r2SCAN run on perfect crystal of C11b WSi2, T = 0 K, uniaxial strain along the (112) normal, lateral lattice fixed and shear held at zero, smallest cell, slip excluded finished: average lateral stress at the peak of the normal stress, tension taken as positive = 10.1 GPa